Computed values

An O atom (bonded to 1 In, 2 Ga and 1 Zn; 3.91 Å from the defect) at an O vacancy (charge 0; the missing O was bonded to 2 In and 1 Zn; nearest metals In at 1.6 Å, In at 1.9 Å, Zn at 3.4 Å, Zn at 3.4 Å and Zn at 3.5 Å) in a-InGaZnO4 (low density, 5.53 g/cc) was studied in r2SCAN meta-GGA (remark: such values missed their lab check; a learned potential made the glass), where its ¹⁷O NMR quadrupolar coupling parameter C_Q equals 3.63 MHz and its quadrupole asymmetry parameter η equals 0.28.